First-principles data

crystal  system  method  remark  binding energy of occupied level 23 (counted from the highest, with levels of like energy grouped) [eV]
gaseous Ge(OH)(dmap)  name: (1-dimethylamino-2-propoxo)(hydroxo)germanium  G0W0@ωB97X-D3(BJ)//ωB97X-D3(BJ)  not checked against measurements  30.2